First-principles data

Task: estimate the DFT (r2SCAN) result for the neutral V_Cu defect (site 3 of 3) in CoNi3Cu4 (Cmm2, no. 35) (32 atoms per supercell) (remark: doubtful).
Answer: net spin moment of the cell 14.14 μB

Q: What does DFT (PBEsol) give for the Na_Mg defect in wurtzite magnesium selenide (P63mc, no. 186) (1 of 18 replaced) (remark: doubtful: the moment doesn't fit the electron count, so bands are partly filled on this k-mesh)?
A: The net spin moment of the cell is 0.751 μB and the largest spin moment on one atom is 0.112 μB.

Task: estimate the MS1 result for the Ta_Zr defect in SrLa2ZrO6 (R3, no. 146) (1 of 4 replaced).
Answer: net spin moment of the cell 0.999 μB and largest spin moment on one atom 0.489 μB

Q: What does HSE03 give for the neutral V_Co defect (site 2 of 5) in FeCo14Ge (P4/mmm, no. 123) (32 atoms per supercell)?
A: The net spin moment of the cell is 56.62 μB and the largest spin moment on one atom is 3.315 μB.

Q: What does mBJ give for the Cr_Fe defect in ZrFeZn4 (F-43m, no. 216) (1 of 4 replaced) (remark: doubtful: the moment doesn't fit the electron count, so bands are partly filled on this k-mesh)?
A: The net spin moment of the cell is 2.576 μB and the largest spin moment on one atom is 2.117 μB.

Task: estimate the r2SCAN+rVV10 result for the Ni_Al defect in beta-silver aluminate (1 of 8 replaced).
Answer: net spin moment of the cell 3 μB and largest spin moment on one atom 1.945 μB

Task: estimate the DFT (LDA) result for V substituting for Pb in rock-salt PbTe (Fm-3m) (1 in 16).
Answer: net spin moment of the cell 2.932 μB and largest spin moment on one atom 2.844 μB

Q: What does MS2 give for C substituting for N (site 8 of 8) in Ga3AlN4 (P3m1) (12.5% C) (remark: doubtful)?
A: The net spin moment of the cell is 0.282 μB and the largest spin moment on one atom is 0.087 μB.